Calculated properties

isolated neutral Zn–Ba atom pair, lowest electronic state found, relative to the separate atoms
functional: scalar-relativistic PBE0
remark: not checked against measurements
interaction potential at an internuclear distance of 2.2 Å: 2.801 eV
interaction potential at an internuclear distance of 2.4 Å: 1.686 eV
interaction potential at an internuclear distance of 2.6 Å: 0.962 eV
interaction potential at an internuclear distance of 2.8 Å: 0.554 eV
interaction potential at an internuclear distance of 3 Å: 0.372 eV
interaction potential at an internuclear distance of 3.25 Å: 0.131 eV

an isolated pair of neutral Na and Mn atoms, lowest electronic state found, relative to the separate atoms
functional: scalar-relativistic PBE0
remark: not checked against measurements
interaction potential at an internuclear distance of 0.45 Å: 776.0 eV
interaction potential at an internuclear distance of 0.5 Å: 561.5 eV
interaction potential at an internuclear distance of 0.6 Å: 318.0 eV
interaction potential at an internuclear distance of 0.7 Å: 197.3 eV
interaction potential at an internuclear distance of 0.8 Å: 129.2 eV
interaction potential at an internuclear distance of 0.9 Å: 85.04 eV

isolated neutral He–Li atom pair, lowest electronic state found, relative to the separate atoms
functional: scalar-relativistic PBE0
remark: not checked against measurements
interaction potential at an internuclear distance of 0.05 Å: 1367.4 eV
interaction potential at an internuclear distance of 0.07 Å: 891.5 eV
interaction potential at an internuclear distance of 0.1 Å: 548.8 eV
interaction potential at an internuclear distance of 0.125 Å: 398.1 eV
interaction potential at an internuclear distance of 0.15 Å: 303.4 eV
interaction potential at an internuclear distance of 0.2 Å: 195.5 eV

isolated neutral S–Ni atom pair, lowest electronic state found, relative to the separate atoms
functional: scalar-relativistic r²SCAN
remark: not checked against measurements
interaction potential at an internuclear distance of 0.2 Å: 8531.0 eV
interaction potential at an internuclear distance of 0.25 Å: 5340.0 eV
interaction potential at an internuclear distance of 0.3 Å: 3487.3 eV
interaction potential at an internuclear distance of 0.35 Å: 2345.1 eV
interaction potential at an internuclear distance of 0.4 Å: 1622.3 eV
interaction potential at an internuclear distance of 0.45 Å: 1160.5 eV

isolated neutral S–Ru atom pair, lowest electronic state found, relative to the separate atoms
functional: scalar-relativistic r²SCAN
remark: not checked against measurements
interaction potential at an internuclear distance of 1.2 Å: 36.65 eV
interaction potential at an internuclear distance of 1.3 Å: 21.18 eV
interaction potential at an internuclear distance of 1.4 Å: 11.37 eV
interaction potential at an internuclear distance of 1.5 Å: 5.209 eV
interaction potential at an internuclear distance of 1.6 Å: 1.297 eV
interaction potential at an internuclear distance of 1.8 Å: -3.038 eV

an isolated pair of neutral Mn and Sr atoms, lowest electronic state found, relative to the separate atoms
functional: scalar-relativistic r²SCAN
remark: not checked against measurements
interaction potential at an internuclear distance of 0.6 Å: 887.8 eV
interaction potential at an internuclear distance of 0.7 Å: 523.4 eV
interaction potential at an internuclear distance of 0.8 Å: 305.8 eV
interaction potential at an internuclear distance of 0.9 Å: 181.5 eV
interaction potential at an internuclear distance of 1 Å: 112.4 eV
interaction potential at an internuclear distance of 1.1 Å: 70.40 eV

isolated neutral Ar–Sc atom pair, lowest electronic state found, relative to the separate atoms
functional: scalar-relativistic Hartree-Fock
remark: not checked against measurements
interaction potential at an internuclear distance of 0.5 Å: 856.3 eV
interaction potential at an internuclear distance of 0.6 Å: 522.4 eV
interaction potential at an internuclear distance of 0.7 Å: 336.1 eV
interaction potential at an internuclear distance of 0.8 Å: 212.1 eV
interaction potential at an internuclear distance of 0.9 Å: 135.7 eV
interaction potential at an internuclear distance of 1 Å: 92.44 eV

isolated neutral S–Cl atom pair, lowest electronic state found, relative to the separate atoms
functional: scalar-relativistic Hartree-Fock
remark: not checked against measurements
interaction potential at an internuclear distance of 0.45 Å: 910.6 eV
interaction potential at an internuclear distance of 0.5 Å: 679.1 eV
interaction potential at an internuclear distance of 0.6 Å: 407.3 eV
interaction potential at an internuclear distance of 0.7 Å: 264.4 eV
interaction potential at an internuclear distance of 0.8 Å: 178.9 eV
interaction potential at an internuclear distance of 0.9 Å: 121.0 eV

an isolated pair of neutral Ga and Pd atoms, lowest electronic state found, relative to the separate atoms
functional: scalar-relativistic PBE0
remark: not checked against measurements
interaction potential at an internuclear distance of 1.3 Å: 36.80 eV
interaction potential at an internuclear distance of 1.4 Å: 21.88 eV
interaction potential at an internuclear distance of 1.5 Å: 12.48 eV
interaction potential at an internuclear distance of 1.6 Å: 6.539 eV
interaction potential at an internuclear distance of 1.8 Å: 0.462 eV
interaction potential at an internuclear distance of 2 Å: -1.772 eV

isolated neutral Rb–Sr atom pair, lowest electronic state found, relative to the separate atoms
functional: scalar-relativistic r²SCAN
remark: not checked against measurements
interaction potential at an internuclear distance of 3.5 Å: 0.292 eV
interaction potential at an internuclear distance of 3.75 Å: 0.037 eV
interaction potential at an internuclear distance of 4 Å: -0.117 eV

an isolated pair of neutral Mg and Ti atoms, lowest electronic state found, relative to the separate atoms
functional: scalar-relativistic ωB97M-V
remark: not checked against measurements
interaction potential at an internuclear distance of 0.15 Å: 9354.3 eV
interaction potential at an internuclear distance of 0.2 Å: 5354.3 eV
interaction potential at an internuclear distance of 0.25 Å: 3360.8 eV
interaction potential at an internuclear distance of 0.3 Å: 2280.7 eV
interaction potential at an internuclear distance of 0.35 Å: 1626.1 eV
interaction potential at an internuclear distance of 0.4 Å: 1143.0 eV

isolated neutral Al–Sr atom pair, lowest electronic state found, relative to the separate atoms
functional: scalar-relativistic LDA
remark: not checked against measurements
interaction potential at an internuclear distance of 1.8 Å: 6.324 eV
interaction potential at an internuclear distance of 2 Å: 3.146 eV
interaction potential at an internuclear distance of 2.2 Å: 1.263 eV
interaction potential at an internuclear distance of 2.4 Å: 0.195 eV
interaction potential at an internuclear distance of 2.6 Å: -0.332 eV
interaction potential at an internuclear distance of 2.8 Å: -0.581 eV

isolated neutral Mo–Tl atom pair, lowest electronic state found, relative to the separate atoms
functional: scalar-relativistic LDA
remark: not checked against measurements
interaction potential at an internuclear distance of 0.4 Å: 7749.6 eV
interaction potential at an internuclear distance of 0.45 Å: 5406.4 eV
interaction potential at an internuclear distance of 0.5 Å: 3865.5 eV
interaction potential at an internuclear distance of 0.6 Å: 2127.3 eV
interaction potential at an internuclear distance of 0.7 Å: 1239.6 eV
interaction potential at an internuclear distance of 0.8 Å: 735.3 eV

isolated neutral K–Sc atom pair, lowest electronic state found, relative to the separate atoms
functional: scalar-relativistic PBE0
remark: not checked against measurements
interaction potential at an internuclear distance of 0.5 Å: 876.4 eV
interaction potential at an internuclear distance of 0.6 Å: 530.2 eV
interaction potential at an internuclear distance of 0.7 Å: 331.9 eV
interaction potential at an internuclear distance of 0.8 Å: 204.8 eV
interaction potential at an internuclear distance of 0.9 Å: 129.6 eV
interaction potential at an internuclear distance of 1 Å: 88.12 eV

an isolated pair of neutral Mg and Sb atoms, lowest electronic state found, relative to the separate atoms
functional: scalar-relativistic ωB97M-V
remark: not checked against measurements
interaction potential at an internuclear distance of 0.6 Å: 679.9 eV
interaction potential at an internuclear distance of 0.7 Å: 424.3 eV
interaction potential at an internuclear distance of 0.8 Å: 268.0 eV
interaction potential at an internuclear distance of 0.9 Å: 167.2 eV
interaction potential at an internuclear distance of 1 Å: 106.2 eV
interaction potential at an internuclear distance of 1.1 Å: 69.38 eV

isolated neutral In–Xe atom pair, lowest electronic state found, relative to the separate atoms
functional: scalar-relativistic MP2
remark: not checked against measurements
interaction potential at an internuclear distance of 2 Å: 8.436 eV
interaction potential at an internuclear distance of 2.2 Å: 4.432 eV
interaction potential at an internuclear distance of 2.4 Å: 2.323 eV
interaction potential at an internuclear distance of 2.6 Å: 1.192 eV
interaction potential at an internuclear distance of 2.8 Å: 0.581 eV
interaction potential at an internuclear distance of 3 Å: 0.254 eV

an isolated pair of neutral Si and V atoms, lowest electronic state found, relative to the separate atoms
functional: scalar-relativistic Hartree-Fock
remark: not checked against measurements
interaction potential at an internuclear distance of 1.6 Å: 6.167 eV
interaction potential at an internuclear distance of 1.8 Å: 2.681 eV
interaction potential at an internuclear distance of 2 Å: 0.917 eV

an isolated pair of neutral Kr and Ta atoms, lowest electronic state found, relative to the separate atoms
functional: scalar-relativistic r²SCAN
remark: not checked against measurements
interaction potential at an internuclear distance of 0.35 Å: 8960.1 eV
interaction potential at an internuclear distance of 0.4 Å: 6122.2 eV
interaction potential at an internuclear distance of 0.45 Å: 4318.9 eV
interaction potential at an internuclear distance of 0.5 Å: 3099.0 eV
interaction potential at an internuclear distance of 0.6 Å: 1622.9 eV
interaction potential at an internuclear distance of 0.7 Å: 910.4 eV

isolated neutral Ge–Lu atom pair, lowest electronic state found, relative to the separate atoms
functional: scalar-relativistic ωB97M-V
remark: not checked against measurements
interaction potential at an internuclear distance of 0.8 Å: 457.5 eV
interaction potential at an internuclear distance of 0.9 Å: 278.2 eV
interaction potential at an internuclear distance of 1 Å: 174.7 eV
interaction potential at an internuclear distance of 1.1 Å: 111.1 eV
interaction potential at an internuclear distance of 1.2 Å: 71.02 eV
interaction potential at an internuclear distance of 1.3 Å: 45.64 eV

isolated neutral Cd–In atom pair, lowest electronic state found, relative to the separate atoms
functional: scalar-relativistic Hartree-Fock
remark: not checked against measurements
interaction potential at an internuclear distance of 0.35 Å: 8968.8 eV
interaction potential at an internuclear distance of 0.4 Å: 6202.9 eV
interaction potential at an internuclear distance of 0.45 Å: 4495.4 eV
interaction potential at an internuclear distance of 0.5 Å: 3355.3 eV
interaction potential at an internuclear distance of 0.6 Å: 1918.2 eV
interaction potential at an internuclear distance of 0.7 Å: 1105.2 eV

isolated neutral Li–V atom pair, lowest electronic state found, relative to the separate atoms
functional: scalar-relativistic r²SCAN
remark: not checked against measurements
interaction potential at an internuclear distance of 0.07 Å: 8781.7 eV
interaction potential at an internuclear distance of 0.1 Å: 5198.8 eV
interaction potential at an internuclear distance of 0.125 Å: 3667.3 eV
interaction potential at an internuclear distance of 0.15 Å: 2722.3 eV
interaction potential at an internuclear distance of 0.2 Å: 1639.4 eV
interaction potential at an internuclear distance of 0.25 Å: 1048.4 eV

isolated neutral Sr–Sb atom pair, lowest electronic state found, relative to the separate atoms
functional: scalar-relativistic ωB97M-V
remark: not checked against measurements
interaction potential at an internuclear distance of 0.3 Å: 11333.8 eV
interaction potential at an internuclear distance of 0.35 Å: 7777.6 eV
interaction potential at an internuclear distance of 0.4 Å: 5383.3 eV
interaction potential at an internuclear distance of 0.45 Å: 3821.5 eV
interaction potential at an internuclear distance of 0.5 Å: 2810.5 eV
interaction potential at an internuclear distance of 0.6 Å: 1631.4 eV

an isolated pair of neutral Cr and Pb atoms, lowest electronic state found, relative to the separate atoms
functional: scalar-relativistic CCSD(T)
remark: not checked against measurements; less sure, as one determinant describes the pair poorly
interaction potential at an internuclear distance of 0.5 Å: 2533.7 eV

isolated neutral Li–K atom pair, lowest electronic state found, relative to the separate atoms
functional: scalar-relativistic Hartree-Fock
remark: not checked against measurements
interaction potential at an internuclear distance of 0.25 Å: 957.0 eV
interaction potential at an internuclear distance of 0.3 Å: 660.4 eV
interaction potential at an internuclear distance of 0.35 Å: 466.6 eV
interaction potential at an internuclear distance of 0.4 Å: 337.5 eV
interaction potential at an internuclear distance of 0.45 Å: 250.4 eV
interaction potential at an internuclear distance of 0.5 Å: 190.7 eV